We ran HSE06 on Al on Hf's site next to W on Hf's site in monoclinic HfO2 (P21/c) (charge -1, spin 1, about C1 symmetry, nucleus: Al with 6 O at 1.85 to 2.12 Å, part of the defect, 3.35 Å from the atom with the most spin) (remark: the isotropic part lacks core polarization) and found that its principal ²⁷Al hyperfine value (smallest in size) is 17.6 MHz, its principal ²⁷Al hyperfine value (middle in size) is 17.6 MHz and its principal ²⁷Al hyperfine value (largest in size) is 20.4 MHz.
When Zn and Sn co-doped wurtzite GaN (25% and 25% of cation sites, respectively) (stress-free, one quasi-random Ga24Zn12Sn12N48 cell) is calculated with r²SCAN (remark: not checked against measurements), the lattice constant a is 3.284 Å and the lattice constant c is 5.330 Å.
We ran LAK on r²SCAN geometries on Sb-substituted InP (F-43m, P-site dopant fraction 6.25%, dopant concentration 1.2×10²¹ cm⁻³) (periodic array of neutral dopants, at the undoped r2SCAN+rVV10 lattice, no spin-orbit coupling) (remark: not checked against measurements) and found that its number of free carriers per dopant in the host's bands is 0.00.
We ran HSE06 on r²SCAN+rVV10 geometries on a slab model of the tetragonal Hf0.5Zr0.5O2 (001) surface (P42/nmc, free-standing, 6 cation layers) (indexed on a 3.6 × 3.6 × 5.2 Å cell, Hf and Zr in alternate planes, at -1.5% biaxial strain, bare) (remark: not checked against measurements; it may have no barrier to the lower form; only metastable) and found that its surface energy (mean of both faces, relative to the equally strained crystal) is 1.27 J/m2, its energy relative to the bulk monoclinic (P21/c) phase without strain is 477.6 meV per cation and its magnitude of the difference between its faces' vacuum levels is 0.00 eV.
When AlN:Se (P63mc, [Se] = 3.0×10²¹ cm⁻³, 6.25% of N sites) (periodic array of neutral dopants, at the undoped r2SCAN lattice, no spin-orbit coupling) is calculated with r²SCAN (remark: not checked against measurements; the structure may be peculiar to so small a cell), the theoretical mean energy of the majority-spin Se p level in the gap (above the valence band edge) is 0.03 eV, the theoretical bottom of the majority-spin Se p level in the gap (above the valence band edge) is -0.78 eV, the theoretical top of the majority-spin Se p level in the gap (above the valence band edge) is 0.51 eV, the filling of the majority-spin Se p level in the gap is 100 % and the share on Se of the majority-spin Se p level in the gap is 33 %.
When an Mo atom dissolved interstitially in amorphous Al2SiO5 (charge +3, Fermi level at mid-gap, mean over cells' lowest sites) is calculated with PBEsol on r²SCAN geometries (remark: not checked against measurements; a learned potential made the glass), the solution energy (against bulk Mo) is 3.90 eV and the solution energy (against a free Mo atom) is -3.21 eV.
When AlN in the zinc blende structure with P on 8.33% of anion sites (stress-free, Al48P4N44 cell) is calculated with PBEsol (remark: not checked against measurements), the energy relative to the wurtzite phase is 42.2 meV per formula unit.
We ran PW6B95-D3(BJ)//ωB97X-D3(BJ) on gaseous MoCl2F2 (remark: the singlet is spin-contaminated, so the true gap may be twice this) and found that its energy of the singlet relative to the triplet is 33.7 kJ/mol.
We ran r²SCAN on an O atom (bonded to 2 Ga and 1 Zn at 1.83 to 1.95 Å) (the 2nd highest in coupling of 4 such) in a-Ga-Zn-O (cation ratio Ga:Zn = 2:1) (defect-free, quenched sample 6) (remark: such values missed their lab check; a learned potential made the glass) and found that its quadrupole coupling C_Q of ¹⁷O is 5.43 MHz and its field-gradient asymmetry η is 0.46.
When a surface Al atom (bonded to 3 N, and to N of the adsorbate; 0.1 Å above the adsorbate-free surface's top heavy atom) beside intact adsorbed SiMe3(NHSiMe3) on bare AlN(10-10) (coverage 0.59 per nm²) is calculated with HSE06 ΔSCF on r²SCAN+rVV10 geometries (remark: its lab check passed, but had no case like this; its calibration, in a metal, may not carry over; at best metastable, as a reacted form is lower), the core-level Al 2p3/2 binding energy (from the vacuum level of the adsorbate-free surface, calibrated to one measured line) is 77.86 eV.
When an F atom (bonded to Si, and to Ti of the surface; one of 2 alike) of intact adsorbed SiF4 on clean anatase TiO2(101) (coverage 0.86 per nm²) is calculated with HSE06 ΔSCF on r²SCAN+rVV10 geometries (remark: not checked against measurements; at best metastable, as a reacted form is lower), the core-level F 1s binding-energy shift (relative to F bonded to Si in gaseous SiF4) is -3.19 eV.
We ran binary-encounter-Bethe (BEB) theory on G0W0 levels//ωB97X-D3(BJ) on gaseous InH2(NEtMe) (name: (ethylmethylamido)dihydridoindium) (remark: not checked against measurements) and found that its total electron-impact ionization cross section at 70 eV is 16.9 Å², its total electron-impact ionization cross section at 100 eV is 16.5 Å², its total electron-impact ionization cross section at 200 eV is 13.2 Å², its total electron-impact ionization cross section at 500 eV is 7.87 Å² and its total electron-impact ionization cross section at 1000 eV is 4.81 Å².
When an extra Au atom in amorphous Ta40W35Si25 (relaxed from the largest voids, mean over sites) is calculated with PBEsol on r²SCAN geometries (remark: not checked against measurements; a learned potential made the glass; the glass settled further at some sites), the solution energy (against bulk Au) is 1.03 eV.
We ran r²SCAN on diffusion of interstitial Pd in hexagonal NbB2 (P6/mmm) and found that its magnetic moment of Pd (in the lowest state) is 0 μB, its relaxation volume (in the lowest state) is 23.6 Å³ and its shortest Pd-B distance (in the lowest state) is 2.01 Å.
We ran rev-vdW-DF2 on CH3CNHCH2 on the mixed cobalt/silicon-terminated CoSi2 (110) surface and found that its shortest bond from adsorbate C to surface Si is 1.89 Å, its shortest bond from adsorbate N to surface Co is 2.02 Å, its shortest bond from adsorbate C to surface Co is 2.02 Å, its longest C-N bond length within the adsorbate is 1.48 Å and its C-C bond length within the adsorbate is 1.50 Å.
We ran r²SCAN+rVV10 on the reaction 1/2 Cl2(g) → Cl(surface) on bare Rh(100) following chlorine adsorption, 7.0 × 10¹⁴ cm⁻² Cl added (1.15 nm² cell) (remark: this method missed its lab check; its electronic state is in doubt; r2SCAN+rVV10's magnetism here may be an artefact) and found that its mean reaction energy (from zero up to this coverage) is -2.47 eV and its mean reaction energy (from 3.5 per nm² up to this coverage) is -2.21 eV.